Ca2Ru2O7 in Fd-3m
functional: r²SCAN
shear modulus: 95 GPa
Young's modulus: 240 GPa

Cu2Co3O5 in C2/m
functional: r2SCAN+U
shear modulus: 63 GPa
Young's modulus: 168 GPa

BaBe3O4 (barium beryllium oxide) in P-62c, hexagonal
functional: r²SCAN
shear modulus: 82 GPa
Young's modulus: 207 GPa

Ti3CrSe6S2 in P-3m1, trigonal
functional: r2SCAN+rVV10
shear modulus: 26 GPa
Young's modulus: 65 GPa

Re2TcO6 in P-31m
functional: r2SCAN+U
shear modulus: 139 GPa
Young's modulus: 357 GPa

V2Ti4Sr5KN12 in P4mm, tetragonal
functional: GGA-PBEsol
shear modulus: 51 GPa
Young's modulus: 135 GPa

Ta21Os8C18 (tantalum osmium carbide) in P-1, triclinic, nonmagnetic calculation
functional: r²SCAN
shear modulus: 132 GPa
Young's modulus: 351 GPa

Ca2BN2H in Pnma, orthorhombic
functional: r²SCAN
shear modulus: 27 GPa
Young's modulus: 71 GPa

Nb-W-Bi compound Nb6WBi in I4/mmm, tetragonal
functional: r²SCAN
shear modulus: 64 GPa
Young's modulus: 172 GPa

Co-Pd-Zn compound Co2Pd2Zn3 in I4/mmm, tetragonal
functional: r²SCAN
shear modulus: 58 GPa
Young's modulus: 154 GPa

CaMgTe2 (calcium magnesium telluride) in R-3m, rhombohedral
functional: r2SCAN+rVV10
shear modulus: 28 GPa
Young's modulus: 71 GPa

TaMn2AlC2 (tantalum manganese aluminum carbide) in P6_3/mmc, hexagonal
functional: r²SCAN
shear modulus: 123 GPa
Young's modulus: 301 GPa

Fe3Co in R-3m
functional: r²SCAN
shear modulus: 103 GPa
Young's modulus: 262 GPa

VCrC (vanadium chromium carbide) in P4/nmm, tetragonal
functional: r²SCAN
shear modulus: 151 GPa
Young's modulus: 360 GPa

RuBiO3F in Cc, monoclinic
functional: r²SCAN
shear modulus: 55 GPa
Young's modulus: 137 GPa

TiTaO4 (titanium tantalum oxide) in P-1, triclinic
functional: r2SCAN+U
shear modulus: 106 GPa
Young's modulus: 275 GPa

K7Ti7SbTe13 in P1
functional: r²SCAN
shear modulus: 19 GPa
Young's modulus: 49 GPa

ordered Hf0.5Ti2.5N2 in C2/m, monoclinic
functional: r²SCAN
shear modulus: 126 GPa
Young's modulus: 315 GPa

VCo4 in I4/m
functional: r²SCAN
shear modulus: 102 GPa
Young's modulus: 261 GPa

La5Mo2O12 (lanthanum molybdenum oxide) in C2, monoclinic
functional: r2SCAN+U
shear modulus: 51 GPa
Young's modulus: 135 GPa

Ge2TeO6 in P-31m
functional: r²SCAN
shear modulus: 98 GPa
Young's modulus: 254 GPa

Mn7SF12 in P1
functional: r2SCAN+U+rVV10
shear modulus: 18 GPa
Young's modulus: 47 GPa

LiCrO2 (lithium chromium oxide) in C2/c, monoclinic
functional: r2SCAN+U
shear modulus: 113 GPa
Young's modulus: 273 GPa

LuFe10Si2 in Immm
functional: r²SCAN
shear modulus: 85 GPa
Young's modulus: 214 GPa